compound & space group & case & functional & remark & result \\
\hline
α-quartz SiO2 & P3221 & B on Si's site next to Sn on Si's site, charge 0, spin 1/2, about C1 symmetry, nucleus: Si with 4 O at 1.60 to 1.65 Å, 3.11 Å from the atom with the most spin & HSE06 & - & net spin on the atom (in its Voronoi cell) -0.001 electrons; net s spin on the atom (in its PAW sphere) -0.002 electrons; net p spin on the atom (in its PAW sphere) -0.004 electrons; net d spin on the atom (in its PAW sphere) 0.002 electrons \\
c-silicon & - & Ti interstitial, charge +1, spin 3/2, about Td symmetry, nucleus: Si with 4 Si at 2.35 to 2.36 Å, 4.53 Å from the atom with the most spin, mean of 12 alike & PBEsol on HSE06 geometries & - & net spin on the atom (in its Voronoi cell) 0.012 electrons \\
4H-SiC & P63mc & O on C's site, 4H polytype, charge +1, spin 1/2, on the hexagonal site of C, about Cs symmetry, nucleus: Si with 4 C at 1.88 to 1.89 Å, 3.09 Å from the atom with the most spin, mean of 2 alike & r2SCAN on HSE06 geometries & - & net spin on the atom (in its Voronoi cell) 0.011 electrons \\
β-silicon nitride & - & complex of a H interstitial and an O interstitial, charge 0, spin 1/2, about C1 symmetry, nucleus: Si with 4 N at 1.72 to 1.74 Å, 3.04 Å from the atom with the most spin & PBEsol on HSE06 geometries & this charge is never the stable one & net spin on the atom (in its Voronoi cell) 0.001 electrons \\
monoclinic HfO2 & P21/c & interstitial N next to interstitial N, charge +1, spin 1/2, about C1 symmetry, nucleus: Hf with 7 O at 2.05 to 2.36 Å and 1 N at 2.31 Å, 3.35 Å from the atom with the most spin & DD-PBE0 on HSE06 geometries & this charge is never the stable one & net spin on the atom (in its Voronoi cell) 0.012 electrons \\
zinc-blende SiGe & F-43m & B on Ge's site next to a vacancy of Si, an ordered alloy, charge -1, spin 1, about C3v symmetry, nucleus: Si with 4 Ge at 2.40 to 2.42 Å, 2.42 Å from the atom with the most spin, mean of 3 alike & DD-PBE0 on HSE06 geometries & the ground state is unsure & net spin on the atom (in its Voronoi cell) 0.030 electrons \\